First-principles data

compound, symmetry, system, method, remark, result
"O₃ on the InP(100) 2×2 reconstruction, P-dimer terminated, one H per dimer", -, "not dissociated, surface concentration 0.72E14 cm-2", r2SCAN+rVV10, "at best metastable, as a reacted form is lower in r2SCAN+rVV10; a bond of the surface opens", deformation energy of the surface 2.15 eV; deformation energy of the adsorbate 1.75 eV; interaction energy of the deformed adsorbate and surface -6.80 eV; nonlocal dispersion term of the adsorption energy -0.18 eV; zero-point energy change on adsorption 0.03 eV; highest harmonic wavenumber of the adsorbate 937 cm-1
amorphous In-Ga oxide (In:Ga = 1:1), -, "In atom (bonded to 5 O at 2.12 to 2.16 Å), defect-free, quenched sample 8", r2SCAN with semicore states, "such values missed their lab check, which had only other elements; a learned potential made the glass", quadrupole coupling C_Q of ¹¹⁵In 316 MHz
Sn on Ga's site with added H near the interface of amorphous HfO2 on amorphous InGaZnO4, -, 1.2 Å into the amorphous InGaZnO4 from interface 1, HSE06, one site in one model; includes a wider rearrangement of the stack; an unsure charge correction; not checked against measurements, binding energy (positive if bound) relative to a free H atom (charge +1 before and after) 1.17 eV; binding energy (positive if bound) relative to a free H atom (Fermi level at the VBM of amorphous InGaZnO4) 5.54 eV; binding energy (positive if bound) relative to a free H atom (Fermi level at mid-gap of amorphous InGaZnO4) 4.23 eV; binding energy (positive if bound) relative to a free H atom (Fermi level at the CBM of amorphous InGaZnO4) 2.92 eV
amorphous In-Ga-Zn oxide (In:Ga:Zn = 1:2:1), -, "In atom (bonded to 6 O at 2.03 to 2.46 Å), defect-free, quenched sample 7", r2SCAN with semicore states, "such values missed their lab check, which had only other elements; a learned potential made the glass", quadrupole coupling C_Q of ¹¹⁵In -266 MHz
HfZrO₄ (HZO), "Pc, #7", "Co substituting for Hf, polar orthorhombic phase, Hf and Zr in alternate (001) planes, charge +1, spin 1, about C1 symmetry, nucleus: O with 1 Co at 1.85 Å and 2 Zr at 2.09 to 2.21 Å, 1.85 Å from the atom with the most spin", r2SCAN on HSE06 geometries, "a lower, rearranged state exists; the ground state is unsure; in a test radical the isotropic part was over 25% off the all-electron value", isotropic ¹⁷O hyperfine coupling a -5.74 MHz; axial ¹⁷O hyperfine coupling b (A∥ = a + 2b) -8.01 MHz
pristine (101) facet of anatase TiO₂, -, "surface Ti atom (bonded to 5 O, and to F of the adsorbate; 0.8 Å below the adsorbate-free surface's top heavy atom) beside intact adsorbed hexafluoroacetylacetone (enol), coverage 0.86 × 10¹⁴ cm⁻²", r2SCAN ΔSCF on r2SCAN+rVV10 geometries, "its lab check passed, but had no case like this; its calibration, in a metal, may not carry over; at best metastable, as a reacted form is lower; less sure, as electrons probably drifted into a level that the hole pulls down; less sure for a transition metal in a compound", "core-level Ti 2p3/2 binding energy (from the vacuum level of the adsorbate-free surface, calibrated to one measured line) 463.19 eV"
amorphous Ga-Zn-O with Ga:Zn = 1:5, -, "Ga atom (bonded to 4 O; 3.83 Å from the defect) at an O vacancy with one H 2.8 Å away (charge -1; as H on metal; the missing O was bonded to 1 Ga and 2 Zn; the metals nearest to the vacant site are Zn at 1.5 Å, Ga at 1.6 Å, Zn at 1.9 Å, Zn at 3.2 Å and Zn at 3.5 Å)", LAK on r2SCAN geometries, "such values missed their lab check; a learned potential made the glass; metals trap two of the electrons, and in HSE06 such forms are almost never as stable as charge +1", quadrupole coupling C_Q of ⁷¹Ga 16.0 MHz
amorphous SiOCN containing 11 atomic percent hydrogen (modeled as Si₄₀O₄₀N₁₈C₁₀H₁₄), -, "reaction Si-O + H2S → Si-SH + H-O of one molecule with one Si-O bond, representative scissile bond of 1.62 Å, attacked Si center bearing 3 O and 1 N, departing O 2-fold coordinated by Si with a bond angle of 120°", r2SCAN+rVV10, "barely checked against measurements; the glass is a bond-switching model; probably about 0.2 eV too low, to judge by coupled cluster on molecules; the attacked bond doesn't fully break", transition-state energy (relative to the free gas and the empty glass) 2.69 eV; activation barrier (from the molecule's lowest state beside the bond) 3.12 eV